First-principles data

| Formula | Symmetry | Theory | Result | observed |
|---|---|---|---|---|
| SnMgNa2S4 | No. 10 | DFT-r2SCAN | crystallographic density Dx 3.25 g/cm^3; cohesive energy 3.56 eV per atom | - |
| rock-salt SnTe | No. 225 | vdW-DF-cx | crystallographic density Dx 6.51 g/cm^3; energy above the lowest-energy combination of other phases -59 meV/atom; DOS at EF 0.00 per eV per atom | density = 6.45 g/cm³ (298 K) |
| AlLiS2 | No. 115 | DFT-r2SCAN | crystallographic density Dx 2.08 g/cm^3; cohesive energy 4.22 eV per atom | - |
| Li4H3 | No. 164 | r2SCAN+rVV10 | crystallographic density Dx 0.76 g/cm^3; energy above the lowest-energy combination of other phases 59 meV/atom; cohesive energy 2.28 eV per atom; DOS at EF 0.06 per eV per atom | - |
| ThTe2 | No. 129 | r2SCAN+rVV10 | crystallographic density Dx 8.35 g/cm^3; energy above the lowest-energy combination of other phases 118 meV/atom; cohesive energy 5.09 eV per atom | - |
| ScSbSi2Te6 | No. 146 | optB86b-vdW | crystallographic density Dx 5.25 g/cm^3; energy above the lowest-energy combination of other phases -22 meV/atom | - |
| PtBi2TeSe4 | No. 156 | r2SCAN+D4 | crystallographic density Dx 8.09 g/cm^3 | - |
| CuLa2TlTe4 | No. 63 | r2SCAN+rVV10 | crystallographic density Dx 6.50 g/cm^3; energy above the lowest-energy combination of other phases 41 meV/atom; cohesive energy 4.36 eV per atom | - |
| HfGeTe4 | P-3m1 | r2SCAN+rVV10 | crystallographic density Dx 7.02 g/cm^3; energy above the lowest-energy combination of other phases 91 meV/atom; cohesive energy 3.90 eV per atom; DOS at EF 0.40 per eV per atom | HfGeTe4 (orthorhombic, Cmc21): density = 7.35 g/cm³ (113 K, X-ray density) |
| NaYIr4 | F-43m | DFT-r2SCAN | crystallographic density Dx 14.08 g/cm^3; energy above the lowest-energy combination of other phases 11 meV/atom; cohesive energy 6.05 eV per atom; DOS at EF 0.60 per eV per atom | - |
| NaOs2O2Br6 | Immm | optB86b-vdW | crystallographic density Dx 5.98 g/cm^3; energy above the lowest-energy combination of other phases -5 meV/atom; DOS at EF 0.61 per eV per atom | - |
| ZrLi2F6 | No. 162 | r2SCAN+rVV10 | crystallographic density Dx 3.75 g/cm^3; energy above the lowest-energy combination of other phases 7 meV/atom; cohesive energy 5.34 eV per atom | - |
| AlGaLi | No. 187 | DFT-PBEsol | crystallographic density Dx 3.40 g/cm^3; DOS at EF 0.34 per eV per atom | - |
| Al4Zn4YP8 | No. 156 | DFT-r2SCAN | crystallographic density Dx 3.47 g/cm^3; energy above the lowest-energy combination of other phases 28 meV/atom; cohesive energy 3.69 eV per atom; DOS at EF 0.14 per eV per atom | - |
| Ni2Sc2Se3 | Imm2 | DFT-r2SCAN | crystallographic density Dx 5.33 g/cm^3; energy above the lowest-energy combination of other phases 217 meV/atom; cohesive energy 4.75 eV per atom | - |
| CsHBrCl | No. 46 | r2SCAN+rVV10 | crystallographic density Dx 3.30 g/cm^3; energy above the lowest-energy combination of other phases 1 meV/atom; cohesive energy 2.84 eV per atom | - |
| Pd3LaSi2 | No. 191 | DFT-r2SCAN | crystallographic density Dx 8.02 g/cm^3; energy above the lowest-energy combination of other phases 147 meV/atom; cohesive energy 5.02 eV per atom; DOS at EF 0.87 per eV per atom | - |
| BaHfN2 | P63/mmc | DFT-r2SCAN | crystallographic density Dx 9.25 g/cm^3; energy above the lowest-energy combination of other phases 157 meV/atom; cohesive energy 5.91 eV per atom | - |
| PtSbS | No. 31 | DFT-r2SCAN | crystallographic density Dx 9.14 g/cm^3; energy above the lowest-energy combination of other phases 63 meV/atom; cohesive energy 4.15 eV per atom; DOS at EF 0.55 per eV per atom | - |
| HfKCsO3 | No. 9 | DFT-r2SCAN | crystallographic density Dx 5.60 g/cm^3; energy above the lowest-energy combination of other phases 37 meV/atom; cohesive energy 5.42 eV per atom | - |
| NaMnCl3 | R-3 | r2SCAN+U+rVV10 | crystallographic density Dx 2.67 g/cm^3; energy above the lowest-energy combination of other phases 4 meV/atom | density = 2.62 g/cm³ (ilmenite type, 293 K, immersion in toluene) |
| antiperovskite AlTi3N | - | r2SCAN+rVV10 | crystallographic density Dx 4.43 g/cm^3; energy above the lowest-energy combination of other phases 56 meV/atom; cohesive energy 5.72 eV per atom; DOS at EF 0.78 per eV per atom | - |
| Tl3BaInI6 | R3c | r2SCAN+rVV10 | crystallographic density Dx 5.76 g/cm^3; energy above the lowest-energy combination of other phases 86 meV/atom; cohesive energy 2.85 eV per atom | - |
| LiSnSb | P4/nmm | DFT-r2SCAN | crystallographic density Dx 5.65 g/cm^3; cohesive energy 2.74 eV per atom; DOS at EF 0.036 per eV per atom | - |